tetragonal LuNi4As2 (P4_2/mnm, No. 136), r2SCAN-relaxed structure
functional: LAK
vF (Fermi-surface average): 3.02 ×10⁵ m/s

trigonal Pt2In3 (P-3m1, No. 164), r2SCAN-relaxed structure
functional: DFT-PBEsol
vF (Fermi-surface average): 10.1 ×10⁵ m/s

orthorhombic CaNiGe2 (Cmcm, No. 63), geometry optimized at the r²SCAN level, axis convention c < a < b
functional: r2SCAN with spin–orbit coupling
vF (Fermi-surface average): 6.55 ×10⁵ m/s

Nb5Pt3O (P63/mcm), r2SCAN structure
functional: DFT-HSE06
vF (Fermi-surface average): 3.79 ×10⁵ m/s

HP-LaPtSn, r2SCAN-relaxed structure
functional: LAK
vF (Fermi-surface average): 4.11 ×10⁵ m/s

Hf2NiP (P21/m), r2SCAN structure, axes b < a < c
functional: r2SCAN with spin–orbit coupling
vF (Fermi-surface average): 3.90 ×10⁵ m/s

monoclinic La4B4Cl5 (C2/m, No. 12), structure optimized with r2SCAN, axes chosen so that a > c > b
functional: DFT-r2SCAN
vF (Fermi-surface average): 7.26 ×10⁵ m/s

orthorhombic Y3WB7 (Cmcm, No. 63), DFT-r2SCAN optimised structure, a0 < c0 < b0
functional: LAK
vF (Fermi-surface average): 3.52 ×10⁵ m/s